Bi2Zr6O15 (Pc, no. 7) by DFT (r2SCAN) -> formation energy -3.17 eV per atom
Hf2TaN3 (P-3m1, no. 164) by DFT (r2SCAN) -> formation energy -1.58 eV per atom
MgBe3Po2Te2 (P-4m2, no. 115) by r²SCAN+rVV10 -> formation energy -0.40 eV per atom
MoNi14Si (P4/mmm, no. 123) by DFT (r2SCAN) -> formation energy -0.07 eV per atom
OsTeS (Pbca, no. 61) by r²SCAN+rVV10 -> formation energy -0.26 eV per atom
Pt2Cu (C2/m, no. 12) by r²SCAN+rVV10 -> formation energy -0.14 eV per atom
Sr5Pt2CuAgSb4Cl2 (P2/m, no. 10) by r²SCAN+rVV10 -> formation energy -1.33 eV per atom
Li7O2Cl3 (I4/mmm, no. 139) by r²SCAN+rVV10 -> formation energy -2.05 eV per atom
Zr15WN16 (Cmmm, no. 65) by DFT (r2SCAN) -> formation energy -1.81 eV per atom
Os3As2S4 (P2_1, no. 4) by DFT (r2SCAN) -> formation energy -0.40 eV per atom
Lu3HfV4O12 (P2_1/m, no. 11) by r²SCAN+U -> formation energy -3.21 eV per atom
Sc2AlN (P6_3/mmc, no. 194) by DFT (r2SCAN) -> formation energy -1.17 eV per atom